formula, system, theory, remark, result
pristine (10-10) surface of wurtzite ZnO, "ordered monolayer of the phosphonic acid C11H25O4P (R-PO(OH)2 → RPO3H* + H*, R = 11-hydroxyundecyl, H* on a surface anion)", rev-vdW-DF2, "not checked against measurements; a small difference, which magnifies errors; at one density or more, protons moved, so the layer isn't quite the equation's product", "ΔE per added molecule (2.39 → 2.98 molecules/nm², ΔE < 0 favorable) -4.0 eV"
surface reaction MoF6_ads → MoF5_ads + F_ads on Mo(321) with 5.4 × 10¹⁴ cm⁻² of preadsorbed CH3, surface cell area 1.11 nm², harmonic transition-state theory on RPBE//rev-vdW-DF2, "it may split as it lands; may be too fast, as any rise to the separated fragments isn't counted; further bonds break past the saddle", log10 of the rate constant of the forward reaction in s⁻¹ at 200 °C 12.5; log10 of the rate constant of the forward reaction in s⁻¹ at 300 °C 12.5; log10 of the rate constant of the forward reaction in s⁻¹ at 400 °C 12.5
CH2OH on CH3-precovered Ru(0001) (5.9 CH3/nm²), surface cell area 1.02 nm², r2SCAN+rVV10//rev-vdW-DF2, the same calculation in rev-vdW-DF2 missed its lab check on clean surfaces, "energy of formation from CH4(g), H2O(g) and H2(g) 1.01 eV; E_ads − E_ads(clean surface), positive if weaker 0.27 eV"
clean Pt(111) surface, "surface Pt atom (bonded to H and 9 Pt; level with the adsorbate-free surface's top heavy atom; one of 3 alike) beside the adsorbed product of the step Pt(MeCp)Me3 → C9H15Pt* + H* (Pt(MeCp)Me3 dissociates at a C-H bond of the ring's methyl), coverage 0.94 × 10¹⁴ cm⁻²", PBEsol ΔSCF on r2SCAN+rVV10 geometries, "its lab check passed, but had no case like this; the program warned about the relaxation's electronic state; the product may have lower forms", "Pt 4f7/2 core-level binding energy (CLBE, Fermi-level reference, aligned to one measured peak) 70.86 eV; ΔEB(Pt 4f7/2) relative to the substrate line -0.20 eV"